PBEsol gives Ti_3/β-Si3N4(10-10) with surface NH2 and NH densities of 4.5 and 4.5 nm⁻², respectively (lowest form found, unreacted with the surface) (remark: the same calculation in r2SCAN+rVV10 missed its lab check; may include a change of the surface itself; rests on an intact structure that is metastable against reacting with the surface; a cluster reacted with the surface in this method; the flat form isn't level) an energy released per atom when isolated adatoms aggregate into the cluster (positive if exothermic) of 1.67 eV, a ΔE for detaching one adatom to infinite separation on the surface of 2.43 eV, an energy per atom above the bulk-metal reference of 2.32 eV and an E_bind per atom, free-atom reference (positive = stable) of 3.50 eV.